When the point defect Fe_Mn (next to 6 Te and 1 Ti) in rhombohedral CrMn₂Te₆Ti in R3, No. 146 (1 of 8 replaced) is calculated with GGA-PBEsol, the DOS near EF (about ±0.4 eV) is 0.698 states/eV per atom, the spin polarisation near the Fermi level is -0.59 %, the M_tot per cell is 9.178 μB and the largest local spin magnetic moment μ_spin is 3.348 μB. When orthorhombic Al₄CoIrRh in Amm2, No. 38 is calculated with r²SCAN, the E_form is -0.78 eV atom⁻¹. We ran HSE12 on the (111) surface of cubic Pt₃Zr (6.9 Å thick) and found that its work function Φ is 5.10 eV. When the point defect Scᵢ⁰ in tetragonal AlGeSc in P4/nmm, No. 129 (pure-element reservoirs, 24-atom supercell) is calculated with PET-MAD-S 1.6 (machine-learned potential), the formation energy E_f is 4.28 eV. When an ultrathin sheet of monoclinic Ga₅InS₂Te₄ in Cm, No. 8 (2L) is calculated with r2SCAN+D3(BJ), the mean nearest-neighbour distance is 2.484 Å, the out-of-plane distance between the outermost atoms is 13.30 Å and the mean interlayer distance is 7.595 Å. We ran GGA-PBEsol on hexagonal Mo₃N₅W₂ in P6̄m2, No. 187 and found that its DOS near EF (about ±0.4 eV) is 0.568 states/eV per atom. We ran EAM (force field) on the (110) surface of monoclinic Al₅TaTi₄ in P2/m, No. 10 (7.7 Å thick) and found that its specific surface energy is 1.25 J/m2. We ran r²SCAN on the point defect Sn_In in trigonal Al₃As₄In in P3m1, No. 156 (1 of 4 replaced) and found that its calculated largest Eg near the Fermi energy is 0.952 eV and its calculated gap between the highest occupied and lowest unoccupied levels is 0.000 eV.